Computed values

Crystal, Symmetry, Functional, Remark, Formation energy from the elements [eV per atom]
Sn2BaI6, No. 166, rev-vdW-DF2, doubtful: it includes the strain energy of another functional's geometry, -1.22